First-principles data

CSe2 (#194), P = 4 GPa | RPA@r2SCAN | relative enthalpy ΔH vs. the P42/mnm polymorph 734.4 meV per atom